Compound	Space group	System	Theory	Median optical transition energy [eV]
HfZrTi2O8	P-42m	-	mBJ	7.129
Ca5B3O9F	Cm	-	LAK	11.21
ZnGa2S2TeSe	P1	under uniaxial strain of +1.6% in the [001] direction	SCAN	5.395
CuCNSe	P63mc	cell parameters taken from CuCNS	PBEsol	4.898